Computed values

LDA predicts that a sheet of TaSe2 (tantalum(IV) selenide) (P63/mmc, #194) (3 layers thick) has a density of states within about 0.2 eV of the Fermi level of 0.786 states/eV per atom.